DFT results

NaIn5S8 (F-43m, No. 216) by DFT-r2SCAN -> number of 5s electrons per indium atom in filled states 0.9, indium 5s band centre (filled states only, valence band top at zero) -5.48 eV, number of 5p electrons per indium atom in filled states 1.5, number of 3p electrons per sulfur atom in filled states 4.7, sulfur 3p band centre (filled states only, valence band top at zero) -1.74 eV
La3NiPt2Sn3 (P-62m, No. 189) by DFT-r2SCAN -> compression modulus 94 GPa
Sr3Zn3Ga8 (Immm) by DFT-r2SCAN -> reflectivity (450 nm) 64 %, reflectivity (550 nm) 64 %, reflectivity (633 nm) 61 %, reflectivity (650 nm) 62 %
Y3Co2Ge3 (Cmcm) by DFT-r2SCAN -> logarithmic volume derivative of the magnetic moment 1.44, hydrostatic bulk modulus 97.4 GPa
C4H4O2 (P-1, No. 2) by r2SCAN+rVV10 -> energy separation between the two highest valence bands 0.17 eV
La3Pt2Si2N3 (I4/mmm, No. 139) by DFT-r2SCAN -> ⟨V_Bader⟩(La) 20.6 Å3, ⟨V_Bader⟩(Pt) 21.3 Å3, ⟨V_Bader⟩(Si) 8.2 Å3, ⟨V_Bader⟩(N) 16.9 Å3
Rh2AuBi2 (P4/mbm, No. 127) by DFT-r2SCAN -> interband ε_2 at 3 eV 19, interband ε_2 at 5 eV 9.5
Na7In3Se8 (P-1, No. 2) by DFT-HSE06 -> calculated minimum direct energy gap 2.10 eV, calculated band gap including spin-orbit coupling 2.04 eV
Cr2O(PO4) (C2/c, No. 15) by r2SCAN+U -> density of states effective mass for electrons 5.1 m_e, N_c at 300 K 2.9e+20 cm⁻³, ΔE to next CB (same spin) 0.24 eV, effective mass of holes 12 m_e, effective hole mass for density of states calculations 15 m_e, N_V (300 K) 1.5e+21 cm⁻³
Mn3Ti3Sn2O16 (Cm) by DFT-HSE06 -> calculated minimum direct energy gap 3.46 eV, calculated band gap including spin-orbit coupling 3.37 eV
CaLa2PtO6 (P2_1/c, No. 14) by DFT-r2SCAN -> Pt–O nearest-neighbor distance 2.03 Å, Ca–O nearest-neighbor distance 2.26 Å, La–O nearest-neighbor distance 2.40 Å
Ba2MnCl6 (P2_1/c, No. 14) by r2SCAN+U+rVV10 -> number of 5p electrons per barium atom in filled states 6.0, barium 5p band centre (filled states only, valence band top at zero) -11.39 eV, number of 3d electrons per manganese atom in filled states 5.2, manganese 3d band centre (filled states only, valence band top at zero) -2.72 eV, number of 3p electrons per chlorine atom in filled states 5.7, chlorine 3p band centre (filled states only, valence band top at zero) -2.17 eV